Calculated properties

- Li2HfBr6 (No. 162): rVV10 conduction-band effective mass 2.13 m_0
- GaAl4SbAs4 (No. 44), at 6 GPa: r2SCAN+D4 (remark: without LO-TO splitting) highest optical phonon frequency at Γ 404 cm^-1
- InAl2N3 (No. 164), [11-20] axis strained uniaxially by -0.8%: PET-OMat-S (machine-learned potential) cell volume per atom 10 Å3/atom
- CdAs2 (I4122), -1.5% uniaxial strain along [110]: r²SCAN (remark: without LO-TO splitting) highest optical phonon frequency at Γ 257 cm^-1
- BiSb3STe5 (No. 6), [001] axis strained uniaxially by -1.2%: SevenNet-0+D3(BJ) (machine-learned potential) lowest zone-centre optic mode frequency (negative when imaginary) 34.00 cm^-1
- RaSrBr4 (R-3m), +2% biaxial strain in the (0001) plane: r²SCAN εzz (z normal to the (0001) plane) -2.337 %
- MgYPdCu (No. 216): LDA (remark: without LO-TO splitting) highest optical phonon frequency at Γ 242 cm^-1
- gallium(III) telluride (No. 166), constrained to the In2Te3 lattice: HSE electronic DOS in a window of about ±0.2 eV centered on the Fermi energy 0.324 states/eV per atom